Simulation summary

With DFT-PBEsol, we obtain for monoclinic HfTi2Si3 (C2, No. 5) a density of states within about 0.4 eV of the Fermi energy of 0.413 states/eV per atom.